Compound, Space group, Theory, Result
MgFeCrO4, P4122, HSE06 hybrid DFT, sizes of the largest moments within atomic spheres (Fe) 3.85 μB; sizes of the largest moments within atomic spheres (Cr) 2.39 μB; sizes of the largest moments within atomic spheres (O) 0.15 μB
Ta2NbMoTe8, Imm2, HSE06 hybrid DFT, sizes of the largest moments within atomic spheres (Ta) 0.51 μB; sizes of the largest moments within atomic spheres (Mo) 0.51 μB; sizes of the largest moments within atomic spheres (Nb) 0.36 μB
YCo2CmO6, Pmc21, HSE06 hybrid DFT, sizes of the largest moments within atomic spheres (Cm) 6.38 μB
MnSeO4·5H2O, P-1, HSE06 hybrid DFT, sizes of the largest moments within atomic spheres (Mn) 4.28 μB
MnC4H4O4·4H2O, P-1, HSE06 hybrid DFT, sizes of the largest moments within atomic spheres (Mn) 4.27 μB
double perovskite LiBa2OsO6, -, HSE06 hybrid DFT, sizes of the largest moments within atomic spheres (Os) 0.43 μB
Na2CdFeCl6, P1, HSE06 hybrid DFT, sizes of the largest moments within atomic spheres (Fe) 3.61 μB
NiTcF6, R-3, HSE06 hybrid DFT, sizes of the largest moments within atomic spheres (Ni) 1.76 μB; sizes of the largest moments within atomic spheres (Tc) 1.76 μB